We ran r2SCAN on HfGa in Pbcm and found that its mean net atomic charge of Hf from Bader analysis is 1.23 e and its mean net atomic charge of Ga from Bader analysis is -1.23 e.
When Sc5Sb in Cmmm, orthorhombic is calculated with r2SCAN, the mean net atomic charge of Sb from Bader analysis is -2.20 e.
When NbCo4Ir in F-43m, cubic is calculated with r2SCAN, the mean net atomic charge of Nb from Bader analysis is 1.33 e, the mean net atomic charge of Co from Bader analysis is -0.07 e and the mean net atomic charge of Ir from Bader analysis is -1.04 e.
When TlRhUSe3 in Cmcm, orthorhombic is calculated with r2SCAN+rVV10, the mean net atomic charge of Tl from Bader analysis is 0.60 e, the mean net atomic charge of Rh from Bader analysis is -0.16 e, the mean net atomic charge of U from Bader analysis is 1.81 e and the mean net atomic charge of Se from Bader analysis is -0.75 e.
We ran r2SCAN on Ta12NbO33 in C2, monoclinic and found that its mean net atomic charge of Ta from Bader analysis is 3.07 e, its mean net atomic charge of Nb from Bader analysis is 2.78 e and its mean net atomic charge of O from Bader analysis is -1.20 e.
When Ca4Pt in Pm-3m, cubic is calculated with r2SCAN, the mean net atomic charge of Ca from Bader analysis is 0.80 e and the mean net atomic charge of Pt from Bader analysis is -3.21 e.
We ran r2SCAN on WMo4Al in C2/m, monoclinic and found that its mean net atomic charge of W from Bader analysis is -0.15 e, its mean net atomic charge of Mo from Bader analysis is -0.19 e and its mean net atomic charge of Al from Bader analysis is 0.90 e.
When Tl2Fe2O7 in R-3m is calculated with r2SCAN+U, the mean net atomic charge of Tl from Bader analysis is 1.69 e, the mean net atomic charge of Fe from Bader analysis is 2.00 e and the mean net atomic charge of O from Bader analysis is -1.06 e.
When CaPd3Zn2 in P6/mmm, hexagonal is calculated with r2SCAN, the mean net atomic charge of Ca from Bader analysis is 1.46 e, the mean net atomic charge of Pd from Bader analysis is -0.64 e and the mean net atomic charge of Zn from Bader analysis is 0.24 e.
When CaMg2Au2 in I4/mmm, tetragonal is calculated with r2SCAN, the mean net atomic charge of Ca from Bader analysis is 1.46 e, the mean net atomic charge of Mg from Bader analysis is 1.48 e and the mean net atomic charge of Au from Bader analysis is -2.21 e.
We ran r2SCAN on Ca4NiGa3 in Pmm2, orthorhombic and found that its mean net atomic charge of Ca from Bader analysis is 1.32 e, its mean net atomic charge of Ni from Bader analysis is -1.35 e and its mean net atomic charge of Ga from Bader analysis is -1.31 e.
When Co2InGa in P4/mmm, tetragonal is calculated with r2SCAN, the mean net atomic charge of Co from Bader analysis is -0.28 e, the mean net atomic charge of In from Bader analysis is 0.32 e and the mean net atomic charge of Ga from Bader analysis is 0.25 e.